First-principles data

We ran HSE06 with spin–orbit coupling on p-type carriers in AlMnSi [Pnma] and found that its maximum power factor per unit relaxation time (PF/τ) at 300 K is 14 ×10¹⁰ W/(m K² s), its maximum power factor per unit relaxation time (PF/τ) at 600 K is 33 ×10¹⁰ W/(m K² s) and its maximum power factor per unit relaxation time (PF/τ) at 900 K is 48 ×10¹⁰ W/(m K² s).

We ran r2SCAN+rVV10 on the 193Ir Mössbauer spectrum of Ag3IrCl7 [Cm] and found that its ΔEQ(Ir) is -2.31 mm/s, its Vzz(Ir) is -13.7 ×10²¹ V/m² and its asymmetry parameter of the electric field gradient at Ir is 0.75.

We ran r2SCAN shifted to the HSE06 gap on RuBaO4F [P-1] and found that its calculated absorption threshold measured from the band-gap energy is 0.08 eV, its energy at which direct absorption first reaches 10 per micrometre is 2.52 eV, its direct-transition absorption coefficient α(589 nm) is 0.19 per μm and its photovoltaic efficiency limit of a 0.5 μm film from direct optical transitions is 14.5 %.

When HfMoAl [Imma] is calculated with r²SCAN, the average Bader charge of Mo is -2.00 e and the average Bader charge of Al is 0.76 e.

When Hf4MnRu3 [P4/mmm] is calculated with r²SCAN, the Curie point temperature is 69 K.

When Ga3Co2Y [Cmcm] is calculated with r²SCAN (remark: The state that began with all its spins parallel has lost its moments, and lies 15 meV per spin above this order in r2SCAN, which is far less than parallel spins do in the model. So its spins don't follow the model, and none of these values can be relied on), the mean combined spin moment of each Co atom and the polarization it induces is 0.66 μ_B.

When Pnnm FeSe2(101) on F-43m AlP(110) is calculated with r2SCAN+rVV10 with HSE06 band edges, the valence-band edge of the film above that of the substrate is 0.66 eV and the conduction-band edge of the film above that of the substrate is -0.06 eV.

We ran HSE on a Nb dopant on a Ti site (Nb_Ti) in a-Ti33.33O66.67 (remark: this method failed its lab check; a learned potential made the glass; the carrier often lies away from the defect) and found that its standard deviation of the (0/-1) trap level above EV among sites is 0.16 eV and its standard deviation of the (+1/-1) trap level above EV among sites is 0.08 eV.

We ran r2SCAN+rVV10 on FeMo2O10 [P-1] and found that its maximum sphere-projected spin moment is 3.70 μ_B.

We ran r2SCAN with spin–orbit coupling on PtNiCo2 [Pmma] and found that its magnetocrystalline anisotropy K is 1.92 MJ/m³, its MAE is 0.19 meV per magnetic atom, its μ₀H_a is 4.0 T, its dimensionless magnetic hardness (κ) is 1.28 and its theoretical (BH)_max is 290 kJ/m³.

When Nb2ZrZnO8 [P2] is calculated with r²SCAN, the h⁺ polaron eff. mass is 11 m_e.

When F-43m CuCl(110) on F-43m SiGe(110) is calculated with r2SCAN+rVV10 with HSE06 band edges (remark: this method missed its lab check), the conduction-band edge of the film above that of the substrate is -0.96 eV.

When TiCr2LiO6 [P1] is calculated with r2SCAN+U shifted to the HSE06 gap, the direct-transition absorption coefficient α(589 nm) is 8.3 per μm.

We ran HSE06 with spin–orbit coupling on HgCu2GeTe2S2 [Fmm2] and found that its undoped Seebeck coefficient at 300 K in the density-of-states scattering model is -582 μV/K, its undoped Seebeck coefficient at 600 K in the density-of-states scattering model is -353 μV/K and its undoped Seebeck coefficient at 900 K in the density-of-states scattering model is -261 μV/K.

We ran r2SCAN with spin–orbit coupling on Cr5Te8 [P-3m1] and found that its magnetocrystalline anisotropy K is 0.080 MJ/m³ and its MAE is 0.033 meV per magnetic atom.

We ran r²SCAN on Ac2NiMnO6 [C2/m] and found that its Curie point temperature is 282 K, its molecular-field ordering temperature is 456 K, its asymptotic Curie temperature is 400 K, its magnon band width is 248 meV, its magnon stiffness is 121 meV Å² and its exchange stiffness is 2.0 pJ/m.

We ran r2SCAN+U+rVV10 on Mn3HgI8 [R-3m] and found that its Vzz(Hg) is 0.29 ×10²¹ V/m², its asymmetry parameter of the electric field gradient at Hg is 0.00, its modulus of the mercury nuclear quadrupole coupling e²Qq/h is 2.71 MHz, its frequency of the uppermost Hg NQR line is 1.35 MHz and its asymmetry parameter of the electric field gradient at Mn is 0.13.

We ran r2SCAN+rVV10 on HgMnTe2 [R3m] and found that its Vzz(Hg) is -6.51 ×10²¹ V/m², its asymmetry parameter of the electric field gradient at Hg is 0.00, its modulus of the mercury nuclear quadrupole coupling e²Qq/h is 60.9 MHz and its frequency of the uppermost Hg NQR line is 30.5 MHz.

We ran r2SCAN+rVV10 shifted to the HSE06 gap on RhKHCl6 [P1] and found that its refractive index n (λ = 589 nm) is 1.37.

When Rb3CuGe4 [Pmmn] is calculated with r2SCAN shifted to the HSE06 gap, the direct-transition absorption coefficient α(589 nm) is 16 per μm.

When chalcopyrite CuBSe2 is calculated with r²SCAN, the h⁺ polaron eff. mass is 0.54 m_e.

When YbCuSb2 [P4/nmm] is calculated with r²SCAN, the lowest plasmon energy ħω_pl is 14.89 eV.

We ran r²SCAN on MgBaP2O7 [P2_1/c] (at 300 K) and found that its lattice contribution to the b-axis thermal conductivity is 1.9 W/m·K and its c-axis phonon thermal conductivity kph is 1.1 W/m·K.

When PaIn2CaTe4 [P2/m] is calculated with r2SCAN+rVV10, the net spin moment is 0.00 μ_B/atom.

When cubic ZnAl2O4(111) on orthorhombic ScAlN2(100) [wurtzite (11-20)] is calculated with r2SCAN+rVV10, the interfacial work of separation is 2.57 J m-2 and the interfacial dipole energy is 2.22 eV.

When Mo at the In position in amorphous InGaZnO4 (mean over sites) is calculated with r²SCAN (remark: the same calculation in HSE06 failed its lab check; a learned potential made the glass; only 2 of 6 sites gave a value), the donor level (+1/0) above Ev is 2.43 eV and the transition level (+2/0) above Ev is 2.29 eV.

When Al2GaFeLa [P4/mmm] is calculated with r²SCAN, the asymptotic Curie temperature is -76 K.

We ran r2SCAN with HSE06 band edges on Ti in an interstitial position (Ti_i) in m-ZrO2 (in the growth that favours it most) and found that its ΔHf (EF = E_VBM + Eg/2) is -0.67 eV.

We ran r²SCAN on In5PtY3 [P-62m] and found that its Vzz(Pt) is 1.04 ×10²¹ V/m² and its asymmetry parameter of the electric field gradient at Pt is 0.00.

We ran r²SCAN on 197Au Mössbauer spectroscopy of Sn4Ga3AuSr2 [P-4m2] and found that its ΔEQ(Au) is -0.79 mm/s, its Vzz(Au) is -7.44 ×10²¹ V/m² and its asymmetry parameter of the electric field gradient at Au is 0.00.

We ran r2SCAN+rVV10 on Au2AgTe4 [I4_1/a] and found that its Vzz(Au) is 31.0 ×10²¹ V/m², its asymmetry parameter of the electric field gradient at Au is 0.06, its modulus of the gold nuclear quadrupole coupling e²Qq/h is 410 MHz and its frequency of the uppermost Au NQR line is 205 MHz.

We ran r2SCAN0 on MAX-phase V2GeC and found that its net spin moment is 0.00 μ_B/atom.